CrHfCN (Pm), on the lattice of CrTiCN
functional: GGA-PBEsol
calculated band gap: 0.0 eV

hexagonal ScB2N3 (P63/mcm, #193)
functional: HSE
calculated band gap: 2.1 eV